Calculated properties

When CH3CH2CHC adsorbed on Co(0001) is calculated with rev-vdW-DF2, the shortest bond from adsorbate C to surface Co is 1.87 Å and the longest C-C bond length within the adsorbate is 1.53 Å.
When CH3CHO adsorbed on Al/Co-terminated CoAl(110) is calculated with rev-vdW-DF2, the shortest bond from adsorbate C to surface Co is 2.03 Å, the shortest bond from adsorbate H to surface Co is 1.60 Å, the shortest bond from adsorbate O to surface Al is 1.91 Å, the shortest bond from adsorbate O to surface Co is 2.02 Å, the longest C-H bond length within the adsorbate is 1.26 Å and the C-C bond length within the adsorbate is 1.52 Å.